Compound  Case  Theory  Remark  Surface peroxide formation energy E_f per extra O atom (bare slab reference, O2 reservoir, negative if favorable) [eV]  Ionization energy shift with respect to the bare film (referenced to the bulk band edge, average of both faces) [eV]
t-HfO2 (001) slab in vacuum (P42/nmc, 6 cation layers)  orientation given for a 3.6 × 3.6 × 5.2 Å bulk cell, excess oxygen bound as peroxide, 1 O per 25 Å² cell on each surface  r2SCAN+rVV10  not checked against measurements; the bare film is only metastable; it may have no barrier to the lower form; only metastable  -0.046  -0.07